## α-cristobalite SiO2(101) surface with 2.4 trimethylsiloxy and 2.4 OH groups per nm², band of the antisymmetric C-H stretch of CH3 bonded to Si (4 modes per cell) at the reacting site before the step O-H* + SiMe3(NMe2) → O-SiMe3* + HNMe2, cell area 1.6 nm²
rev-vdW-DF2 results
remark: one of several forms of this termination
mean length of the bonds involved in the stretch: 1.102 angstrom